According to r²SCAN on r²SCAN+rVV10 geometries, a surface Ge atom (bonded to H and 2 Ge, and to O of the adsorbate; 0.1 Å above the adsorbate-free surface's top heavy atom; one of 2 alike) beside reacted O2 (inserted into a surface Ge-Ge bond) on H-covered Ge(100)-p(2×1) with all dimers doubly occupied (one H per dimer Ge) (coverage 0.78 per nm²) (remark: other products may be lower) has a Bader charge of Ge (ground state) of 0.90 e and a Bader charge of Ge (with the core hole, counting its charge) of 0.76 e.